## baddeleyite (zirconium dioxide), C_O center, O site, CN = 3 (Zr), d_avg = 2.09 Å, M = 1 μB (q = +5), 0 μB (q = +4), metastable at q = +5
HISS results
remark: it has rearranged away from the named sites; one charge is never the lowest (negative U); one vibration describes it poorly; such barriers missed their lab check, and real ones can be far lower
Marcus capture barrier (electron capture at charge +5): 0.49 eV

## zinc oxide, S_O–V_O, spin magnetic moments of 1 and 0 μB in charge states +1 and 0, respectively
HSE06 results
remark: one charge is never the lowest (negative U); such barriers missed their lab check, and real ones can be far lower
Marcus capture barrier (electron capture at charge +1): 0.00 eV
classical capture barrier from the configuration-coordinate curves (hole capture at charge 0): 0.06 eV
Marcus capture barrier (hole capture at charge 0): 0.03 eV

## beta-Si3N4 (P63/m), Mg on Si's site next to Si on N's site, on the N site with 3 Si neighbours at a mean 1.74 Å, net spin 1 μB at charge +2 and 0 μB at charge +1, in a metastable form at charge +1
DD-r2SCAN results
remark: it has rearranged away from the named sites; a lower electronic state was found; other motions may carry the capture; such barriers missed their lab check, and real ones can be far lower
Marcus capture barrier (electron capture at charge +2): 1.22 eV